First-principles data

## CaZnOS in P63mc, Zn vacancy
r2SCAN with HSE06 band edges results
ZPL position for electron capture by a center of charge -1: 2.33 eV
lattice relaxation energy for electron capture by the -1 charge state: 0.64 eV
average phonon energy ⟨ħω⟩ for electron trapping at a defect of charge -1: 40 meV
S (Huang–Rhys, lower bound) for e⁻ capture at q = -1: 16.1
classical nonradiative multiphonon (NMP) barrier for electron capture in charge state -1: 1.11 eV
vertical emission energy for radiative electron capture by the -1 state: 1.69 eV